{"formula": "Cr3 Ni2 O12(011) surface", "sg": "P21/c", "case": "on: cation", "xc": "r2SCAN meta-GGA", "energy change upon CO adsorption on a metal or metalloid ion [eV]": -0.71, "energy change upon H2O adsorption on a metal or metalloid ion [eV]": -1.12}
{"formula": "Fe1 O6 Si2 V1(010) surface", "sg": "Pbca", "case": "on: cation, u: V 2.5", "xc": "r2SCAN+U with 2.5 eV on V", "energy change upon CO adsorption on a metal or metalloid ion [eV]": -0.92, "energy change upon H2O adsorption on a metal or metalloid ion [eV]": -1.30, "cation-site adsorption energy of CO relative to that of H2O [eV]": 0.38}